| Formula | Symmetry | Theory | Result |
|---|---|---|---|
| tetragonal CaY₄ | I4/m | PET-OMAD-S (machine-learned potential) | shear modulus (Hill average) 18.32 GPa; Young's modulus (Hill average) 46.10 GPa; elastic constant C11 51.95 GPa; elastic constant C12 18.45 GPa; elastic constant C13 24.70 GPa; elastic constant C33 46.86 GPa |
| tetragonal HfIrRhIn | I-4m2 | MACE-MPA-0 (machine-learned potential) | shear modulus (Hill average) 67.81 GPa; Young's modulus (Hill average) 181.9 GPa; elastic constant C11 274.4 GPa; elastic constant C12 119.1 GPa; elastic constant C13 175.8 GPa; elastic constant C33 231.8 GPa |
| tetragonal ScHfTaO₆ | P4₂nm | MACE-MPA-0+D3(BJ) (machine-learned potential) | shear modulus (Hill average) 96.66 GPa; Young's modulus (Hill average) 251.2 GPa; elastic constant C11 261.4 GPa; elastic constant C12 187.7 GPa; elastic constant C13 140.8 GPa; elastic constant C33 441.0 GPa |
| rhombohedral NaScTiPbO₆ | R3 | GGA-PBEsol | shear modulus (Hill average) 61.13 GPa; Young's modulus (Hill average) 159.5 GPa; elastic constant C11 249.0 GPa; elastic constant C12 113.9 GPa; elastic constant C13 79.50 GPa; elastic constant C33 196.1 GPa |
| tetragonal ScHfO | P4/nmm | SevenNet-0 (machine-learned potential) | shear modulus (Hill average) 33.01 GPa; Young's modulus (Hill average) 92.65 GPa; elastic constant C11 170.6 GPa; elastic constant C12 140.3 GPa; elastic constant C13 157.3 GPa; elastic constant C33 221.6 GPa |
| monoclinic Zr₂InS₄ | P2/m | MACE-MPA-0 (machine-learned potential) | shear modulus (Hill average) 19.90 GPa; Young's modulus (Hill average) 47.84 GPa; Poisson's ratio (Hill average) 0.202; longitudinal speed of sound in a polycrystal 3.721 km/s; transverse speed of sound in a polycrystal 2.274 km/s; elastic Debye temperature 251.6 K |
| tetragonal W₄Nb₃ | I4/mmm | PET-OMat-S (machine-learned potential) | shear modulus (Hill average) 71.89 GPa; Young's modulus (Hill average) 195.7 GPa; elastic constant C11 364.4 GPa; elastic constant C12 173.8 GPa; elastic constant C13 170.4 GPa; elastic constant C33 358.1 GPa |
| monoclinic Sc₂CrMn₂Fe | C2/m | MACE-MPA-0 (machine-learned potential) | shear modulus (Hill average) 46.83 GPa; Young's modulus (Hill average) 124.0 GPa; Poisson's ratio (Hill average) 0.324; longitudinal speed of sound in a polycrystal 5.538 km/s; transverse speed of sound in a polycrystal 2.824 km/s; elastic Debye temperature 386.3 K |